## tetragonal BaMg2Sn2 (space group P4/nmm, #129)
r2SCAN results
heat of formation: -0.57 eV atom⁻¹

## monoclinic CrIO8S2 (space group C2/m, #12)
r2SCAN+U results
net spin moment: 0.00 μB/atom

## C9H10ClFO2S (space group P-1)
r2SCAN+rVV10 shifted to the HSE06 gap results
589 nm refractive index along an indicatrix axis inclined at 55° to a: 1.58
refractive index at 589 nm in a direction 42° from the b axis: 1.78
n(589 nm) at 29° from c: 1.90

## orthorhombic IrSiYb (space group Pnma, #62)
r2SCAN results
unscreened free-carrier plasma energy ħω_p: 1.57 eV
lowest principal unscreened plasma frequency: 1.22 eV
solar energy absorption of an opaque layer: 50 %
visible transmittance T_vis at a film thickness of 10 nm: 33 %
average interband dielectric loss factor ε″ over the 800–2500 nm band: 31

## Y3Rh4Ge4 (space group Immm)
r2SCAN results
minimum Rh–Ge interatomic distance: 2.42 Å
minimum Y–Ge interatomic distance: 3.09 Å

## Sc3Zr2Al3 (space group Immm)
r2SCAN results
unscreened free-carrier plasma energy ħω_p: 3.19 eV
lowest principal unscreened plasma frequency: 2.82 eV
lowest plasmon energy: 14.80 eV
−ε_1/ε_2 at 633 nm: 0.11
solar energy absorption of an opaque layer: 42 %
visible transmittance T_vis at a film thickness of 10 nm: 23 %

## RbAgH2Cl4 (space group I222)
r2SCAN+rVV10 shifted to the HSE06 gap results
n_∞: 1.70
high-frequency dielectric constant ε_∞: 2.90
optical constant n at 589 nm: 1.73
double refraction at long wavelengths: 0.135
birefringence (λ = 589 nm): 0.143
Abbe number (ν_d): 43

## monoclinic C14H10Cl2Cu2N4 (space group P21/c, #14)
r2SCAN+rVV10 shifted to the HSE06 gap results
n(589 nm) at 4° from c: 2.07
refractive index at 589 nm nearly parallel to a*: 2.18
refractive index n_b at 589 nm: 2.51

## monoclinic NiO6PbTl2 (space group C2, #5)
r2SCAN+U results
principal EFG component V_zz at the Tl site: -27.5 ×10²¹ V/m²
EFG asymmetry (Tl): 0.25
principal EFG component V_zz at the Pb site: 13.9 ×10²¹ V/m²
EFG asymmetry (Pb): 0.49
principal EFG component V_zz at the Ni site: 8.17 ×10²¹ V/m²
EFG asymmetry (Ni): 0.05

## Y2FeCoSi4 (space group Amm2)
r2SCAN results
heat of formation: -0.64 eV atom⁻¹

## trigonal CaCl6TlY (space group P-31c, #163)
r2SCAN+rVV10 results
electron DOS mass m_de: 3.6 mₑ
effective conduction band density of states (300 K): 1.7e+20 cm⁻³
CB1–CB2 separation: 0.00 eV
hole mass: 0.98 mₑ
DOS effective mass m*_DOS (holes): 0.93 mₑ
effective density of states at the valence band edge at 300 K: 2.3e+19 cm⁻³

## HfCu2Au (space group Pmmn)
r2SCAN results
average interband dielectric loss factor ε″ over the 800–2500 nm band: 25